Calculated properties

orthorhombic Mg3CdO4 (Cmmm, #65), pressurized to 5 GPa
functional: HSE
computed min. direct gap: 4.297 eV

monoclinic Ba3Ca2As4 (C2/m, #12)
functional: SOGGA11-X
computed min. direct gap: 2.020 eV

LiNbO3-type zinc metagermanate, +2% [11-20] uniaxial strain
functional: r²SCAN
remark: without LO-TO splitting
highest phonon wavenumber at q = 0 (without LO–TO splitting): 741 1/cm

orthorhombic Nb3Ir5 (Amm2, #38)
functional: GGA-PBEsol
Debye temperature derived from elastic moduli: 403.0 K

Ti2Ru3Ga (P4/mmm)
functional: MACE-MPA-0 (machine-learned potential)
formation energy from the elements: -0.68 eV per atom

orthorhombic HfZrSi2 (Amm2, #38)
functional: GGA-PBEsol
min. optical phonon freq. at Γ (imag. as negative): 140.9 1/cm
e-ph coupling constant: 0.156
mean free path le of conduction electrons at 300 K: 20.71 nm

LuInO2F2 (Pc)
functional: r²SCAN
In–neighbour distance averaged over the 7 closest atoms: 2.227 Å
Lu–neighbour distance averaged over the 7 closest atoms: 2.246 Å

zinc-blende CdSe (F-43m), -1.6% uniaxial strain along [111]
functional: r²SCAN
mean κ_lat (T = 300 K): 8.396 W/mK
κL perpendicular to c at 300 K: 8.426 W/mK
κL,c(300 K): 8.335 W/mK
average κL at 300 K (isotopically pure): 8.710 W/mK
measured: unstrained CdSe (P63mc): thermal conductivity 9 W/(m K) (300 K, approximate); unstrained CdSe (hexagonal, point group 6mm, P63mc): thermal conductivity 6.2 W/(m K) (single crystal, in the basal plane, 293 K), thermal conductivity 6.9 W/(m K) (single crystal, along c, 293 K)